DFT results

* NbPbBa₂O₆ [P4/mmm]: MACE-MPA-0 (machine-learned potential) (remark: without LO-TO splitting) highest Γ-point phonon frequency 668 cm-1
* Lu₂SbBi [R3̄m]: DFT-PBEsol volume per atom 27.9 Å³/atom
* Mo₂WNb [Fm3̄m]: SevenNet-0 (machine-learned potential) Hill shear modulus 40.61 GPa, Young's modulus E in the Hill approximation 115.7 GPa, c11 314.6 GPa, c12 228.1 GPa, c44 38.95 GPa, ν_H 0.425
* trigonal Te [P3121], +1.5% shear strain between [1-100] and [0001]: PBE+D3(BJ) strain energy 1.122 meV per atom, shear stress τ 0.762 GPa
* GeSi₂O₆ [C222], at 12 GPa: DFT-PBEsol unit-cell edge length a 5.005 Å, b-axis length 8.342 Å, c lattice constant 5.687 Å, calculated density 3.144 g/cm3, mean nearest-neighbour distance 1.602 Å, minimum distance from Ge to its nearest neighbors 1.710 Å
* AlGa₂B₃N₆ [Amm2], at 1.5 GPa: PBE+D3(BJ) volume per atom 11.1 Å³/atom
* Pb₃SnC₄ [P3m1]: MACE-MPA-0 (machine-learned potential) c44 35.64 GPa
* Cr₂MoNbN₂ [P4mm]: PET-OMat-S (machine-learned potential) (remark: without LO-TO splitting) highest Γ-point phonon frequency 571 cm-1